Simulation summary

the reaction Ni(dmap)* → Ni* + dmap* on Al/Ni-terminated NiAl(110) precovered with 5.3 Al(CH3) per nm² (0.94 nm² cell, dmap: 1-dimethylamino-2-propoxide) was studied in harmonic transition-state theory on optB88-vdW//rev-vdW-DF2 (remark: the same calculation in rev-vdW-DF2 missed its lab check on clean surfaces' barriers; the saddle has no imaginary mode on a rigid slab; a lower path may have been missed; DFT didn't follow the whole path), where its log10 of the rate constant of the forward reaction in s⁻¹ at 200 °C equals 8.7, its log10 of the rate constant of the forward reaction in s⁻¹ at 300 °C equals 9.4 and its log10 of the rate constant of the forward reaction in s⁻¹ at 400 °C equals 10.0.
An In atom (bonded to 6 O; 3.15 Å from the defect) at interstitial H (charge -1; as H on metal; nearest metals In at 1.8 Å, Zn at 1.9 Å, In at 2.8 Å, Zn at 2.9 Å and In at 2.9 Å) in amorphous In-Zn-O with In:Zn = 5:1 was studied in HSE06 on r²SCAN geometries (remark: such values missed their lab check, which had only other elements; a learned potential made the glass; usually not the lowest form at this charge), where its quadrupole coupling constant C_Q of ¹¹⁵In equals -368 MHz.
A surface O atom (bonded to Si, and to Si of the adsorbate; level with the adsorbate-free surface's top heavy atom) beside the adsorbed product of the step O-SiMe2(OMe)* + O3 → O-SiMe(OMe)(OOOMe)* (earlier: SiMe2(OMe)2 binds at O-H and loses OMe as MeOH) on α-cristobalite SiO₂(101) slab with single (Q3) silanols at a coverage of 4.9 nm⁻² (coverage 0.61 per nm²) was studied in r²SCAN ΔSCF on r²SCAN+rVV10 geometries (remark: its lab check passed, but had no case like this; the product may have lower forms), where its O 1s BE (vs. E_vac of the adsorbate-free surface, one-point calibration to experiment) equals 538.08 eV, its ΔBE(O 1s) vs. the substrate peak equals 0.10 eV, its O 1s XPS shift due to initial-state effects, measured from the substrate's own peak equals 0.05 eV and its final-state (screening) contribution to the O 1s binding energy shift from the substrate line equals 0.05 eV.
A Zn atom (bonded to 5 O at 1.95 to 2.21 Å) in amorphous In-Zn oxide (In:Zn = 1:5) (defect-free, quenched sample 6) was studied in r²SCAN with semicore states (remark: such values missed their lab check; a learned potential made the glass; the sign means little, as η is near 1), where its electric quadrupole interaction constant C_Q(⁶⁷Zn) equals -9.2 MHz.
Within ωB97M-V/SMD//B3LYP-D4 with 12 explicit outer waters, the aqueous equilibrium [Ce(H2O)8]³⁺ + C2F3O2⁻ ⇌ [Ce(C2F3O2)(H2O)8]²⁺ (ligand, in any protonation state: trifluoroacetate) (remark: this method missed its lab check; the method's mean absolute error on like measurements is 2.5 log units) is found to have a log10 of the stability constant at 25 °C of 4.7 and a ΔG°_rxn(25 °C) of -26.6 kJ/mol.
A surface O atom (bonded to Ga, and to Si of the adsorbate; 0.5 Å above the adsorbate-free surface's top heavy atom) beside reacted Si2Cl6 (split into Cl4Si2 (on O) and 2 × Cl (on Ga)) on bare β-Ga2O3(010) (coverage 0.73 per nm²) was studied in HSE06 ΔSCF on r²SCAN+rVV10 geometries (remark: its lab check passed, but had no case like this; the surface is metastable, as it has a lower form; other products may be lower), where its O 1s BE (vs. E_vac of the adsorbate-free surface, one-point calibration to experiment) equals 537.11 eV and its ΔBE(O 1s) vs. the substrate peak equals 0.82 eV.
Within r²SCAN+rVV10//rev-vdW-DF2, atomic H adsorbed on Ir(111) precovered with 1.9 hfac per nm² (1.61 nm² cell, hfac: hexafluoroacetylacetonate) (remark: the same calculation in rev-vdW-DF2 missed its lab check on clean surfaces; the clean surface's cell may differ in width) is found to have an adsorption energy penalty vs. the clean surface (positive = weaker binding) of 0.05 eV.
Within DD-r²SCAN, a vacancy on the Al sublattice in rhombohedral AlLaO₃ (No. 167) (net spin 1 μB at charge -2 and 0 μB at charge -3) (remark: one charge is never the lowest (negative U); the carrier changes its orbital on the way; from an extrapolated curve; such barriers missed their lab check, and real ones can be far lower) is found to have a classical thermal barrier for hole capture from the 1D configuration-coordinate model, starting charge state -3 of 0.01 eV.
An O atom (bonded to 1 Ga and 3 Zn; 2.87 Å from the defect) at interstitial H (charge -1; as a hydroxyl; nearest metals Ga at 2.4 Å, Zn at 2.5 Å, In at 2.6 Å, Zn at 2.8 Å and Zn at 2.8 Å) in amorphous In-Ga-Zn oxide (In:Ga:Zn = 1:3:2) was studied in r²SCAN (remark: not checked against measurements; a learned potential made the glass; metals trap two of the electrons, and in HSE06 such forms are almost never as stable as charge +1; without the cell's charged background, about 0.2 eV higher per unit of positive charge; with the core hole its sign may differ), where its initial-state contribution to the O 1s binding energy shift from the average over O atoms in the defect-free film equals 0.44 eV and its O 1s binding energy shift without final-state effects, relative to the same atom in the absence of the defect equals 0.14 eV.
Mo diffusion via vacancies in hexagonal B₂Nb (No. 191) (on Nb's site, paired with a vacancy of Nb) was studied in optB86b-vdW on r²SCAN geometries (remark: not checked against measurements), where its Eb(solute–vacancy), with Eb > 0 for attraction equals 0.06 eV.
The reaction W-O + HCl → W-Cl + H-O of one molecule with one W-O bond in amorphous WO3 (at one 1.93 Å bond picked as typical, with the attacked W bonded to 6 O, and the leaving O to 2 W at an angle of 109° to the bond) was studied in transition-state theory on r²SCAN+rVV10 (remark: not checked against measurements; a learned potential made the glass; its cells are open ones, with large voids; the search is unsure in glasses with a metal; the attacked bond doesn't fully break; no tunnelling or back reaction), where its common logarithm of the rate constant in s⁻¹ at T = 400 °C, given a molecule neighboring the bond equals 4.4, its common logarithm of the rate per bond in s⁻¹ at sorption equilibrium with 1 bar of gas at 400 °C equals 1.3, its common logarithm of the rate constant in s⁻¹ at T = 900 °C, given a molecule neighboring the bond equals 7.4 and its common logarithm of the rate per bond in s⁻¹ at sorption equilibrium with 1 bar of gas at 900 °C equals 3.2.
Within r²SCAN, a substitutional Cl impurity at the P site in zinc-blende GaP (No. 216) (net spin 0 μB at charge +2 and 1 μB at charge +1) (remark: one charge is never the lowest (negative U)) is found to have a generalised configuration coordinate offset ΔQ between the +2 and +1 charge states of 0.67 amu^½ Å and a maximum atomic displacement between charge states +2 and +1 of 0.03 Å.
Within LAK on r²SCAN geometries, an O atom (bonded to 1 Ga and 3 Zn at 1.86 to 2.03 Å) in amorphous In-Ga-Zn oxide (In:Ga:Zn = 1:3:6) (defect-free, quenched sample 6) (remark: such values missed their lab check; a learned potential made the glass) is found to have a nuclear quadrupole coupling constant C_Q of ¹⁷O of 2.76 MHz.
Within r²SCAN with a full core hole, an O atom (neighbours In at 2.03 Å (which has 5 O), In at 2.04 Å (5 O), In at 2.36 Å (6 O); 3.99 Å from the defect) at an O vacancy (charge 0; the missing O was bonded to 1 In, 1 Ga and 2 Zn; nearest metals In at 1.6 Å, Zn at 1.8 Å, Ga at 2.3 Å, Zn at 2.8 Å and Ga at 3.4 Å) in a-InGaZnO₄ (cooling rate 270 K/ps) (1 eV broadening, energy scale calibrated to ZnO's measured peak) (remark: not checked against measurements; a learned potential made the glass) is found to have an O K-edge XAS peak cross-section (1st of 3 peaks) of 0.92 Mb, an O K-edge XAS peak cross-section (peak 2 of 3) of 0.88 Mb and an O K-edge absorption cross section at the 3rd of 3 peaks of 0.49 Mb.
Cu diffusion via vacancies in orthorhombic Si₂Zr (No. 63) (on Si's site, paired with a vacancy of Si, axes c < a < b) was studied in PBEsol on r²SCAN geometries (remark: not checked against measurements; activation energies built on it missed their lab check), where its diffusion barrier along [001] equals 1.20 eV, its upper bound on Em for in-plane migration in (010) equals 1.26 eV, its upper-bound activation energy for migration in three dimensions equals 1.92 eV and its peak energy of the highest impurity–vacancy exchange step, measured from the most strongly bound impurity–vacancy pair equals 1.20 eV.
Within r²SCAN + T-matrix and Boltzmann transport, an Al interstitial in zinc-blende AsIn (No. 216) (charge +3, no free-carrier scattering, 1e20 defects/cm³) (remark: this method missed its lab check on dopants that give free carriers; the defect's scattering is probably a little low; the host's gap nearly or wholly closes in this functional) is found to have a reduction in lattice thermal conductivity at 300 K of 44 % and an additional thermal resistivity at 300 K of 33 m K/kW.
A W atom (in Cl4W; bonded to 4 Cl, and to 5 Ti of the surface) of the adsorbed product of the step WCl5 → WCl4* + Cl* on pristine Ti(0001) (coverage 0.84 per nm²) was studied in PBEsol ΔSCF on r²SCAN+rVV10 geometries (remark: not checked against measurements; the product may have lower forms; less sure for a transition metal in a compound), where its work-function-corrected W 4f7/2 binding energy shift vs. W with 6 bonded F neighbours in WF₆ vapour (Φ of the adsorbate-free surface added) equals -9.41 eV.
Within r²SCAN, a substitutional Cr impurity at the Zn site in wurtzite OZn (net spin 2 μB at charge +2 and 3 μB at charge +1) is found to have a generalised configuration coordinate offset ΔQ between the +2 and +1 charge states of 2.28 amu^½ Å and a maximum atomic displacement between charge states +2 and +1 of 0.19 Å.
Within r²SCAN+rVV10, antipolar orthorhombic (Pbca) HfO₂ doped with 12.5 cat.% Sc, charge-compensated by oxygen vacancies on 3.12% of the O sites (clamped to the polar phase's (111) plane at 0% biaxial strain, in its own lowest orientation, one quasi-random Hf28Sc4O62 cell) (remark: not checked against measurements) is found to have a pseudocubic lattice parameter, shortest axis of 5.024 Å, an intermediate pseudocubic lattice parameter of 5.054 Å and a longest pseudocubic lattice constant of 5.205 Å.
Within r²SCAN+rVV10 on rescaled r²SCAN geometries, hydrogen trapped by the nitrogen vacancy in hexagonal N₆Ta₅ (No. 193) (H next to 4 Ta, including the vacancy's formation, H taken from H2 gas, removed N referred to the pure element) (remark: not checked against measurements; the real crystal is probably full of vacancies, unlike this ideal one) is found to have a solution energy without ZPE correction of 2.14 eV and a solution energy including r2SCAN zero-point energy of 2.19 eV.
An O atom (bonded to 3 Ga; 2.69 Å from the defect) at an O vacancy holding two H (charge +2; as one H on metal and a hydroxyl; the missing O was bonded to 2 Ga; nearest metals Ga at 1.8 Å, Ga at 2.0 Å, Ga at 2.7 Å, In at 3.3 Å and In at 3.5 Å) in amorphous In-Ga-O with In:Ga = 1:2 was studied in r²SCAN (remark: not checked against measurements; a learned potential made the glass; without the cell's charged background, about 0.2 eV higher per unit of positive charge; with the core hole its sign may differ), where its initial-state contribution to the O 1s binding energy shift from the average over O atoms in the defect-free film equals 0.47 eV and its O 1s binding energy shift without final-state effects, relative to the same atom in the absence of the defect equals 0.32 eV.
The 12 Ga atoms in amorphous Ga-Zn-O with Ga:Zn = 1:5 (defect-free, quenched sample 3) was studied in LAK on r²SCAN geometries (remark: such values missed their lab check; a learned potential made the glass), where its average magnitude of the ⁷¹Ga quadrupole coupling constant C_Q over all Ga atoms equals 14.3 MHz and its average magnitude of C_Q(⁷¹Ga) for the 11 Ga atoms bonded to 4 O equals 14.9 MHz.
A Ga atom (bonded to 3 N at 1.94 to 1.98 Å; 1.9 Å from the defect's centre; 4.0 Å into the Al0.25Ga0.75N from the interface at the N face (000-1) of Al0.25Ga0.75N) at an N vacancy (charge +1; 3.3 Å into the Al0.25Ga0.75N from the interface at the N face (000-1) of Al0.25Ga0.75N) in a stack of polar-oriented Al₀.₂₅Ga₀.₇₅N with Si₃N₄ overlayers was studied in HSE06 ΔSCF (remark: atoms' shifts narrowly missed their lab check; one small model of the interface), where its change in the same atom's Ga 2p binding energy on introducing the defect equals 0.45 eV.
A substitutional Tc impurity at the Al site in α-Al₂O₃ (No. 167) (in its lowest form at each charge) was studied in HSE06 (remark: the supercell may bias an open shell's anisotropy; not checked against measurements), where its CTL (+1/0) referenced to the valence band edge, cell volume changed hydrostatically by -1.5% equals 3.981 eV, its CTL (+1/0) referenced to the valence band edge, cell volume changed hydrostatically by +1.5% equals 3.952 eV, its Fermi level above EV at which the stable charge state changes between +1 and 0, with -2% biaxial strain in the (001) plane equals 3.926 eV, its Fermi level above EV at which the stable charge state changes between +1 and 0, with +2% biaxial strain in the (001) plane equals 3.774 eV, its Fermi level above EV at which the stable charge state changes between +1 and 0, for the lowest-energy defect orientation at -1% strain under uniaxial stress along [100] equals 3.949 eV and its Fermi level above EV at which the stable charge state changes between +1 and 0, for the lowest-energy defect orientation at +1% strain under uniaxial stress along [100] equals 3.925 eV.